- EtI adsorbed on bare θ-TaN(0001), ending in Ta, not dissociated, surface concentration 1.12E14 cm-2: rev-vdW-DF2 (remark: the surface is metastable, as it has a lower form; at best metastable, as a reacted form is lower in r2SCAN+rVV10) closest bonding distance of adsorbate I to surface Ta 2.81 Å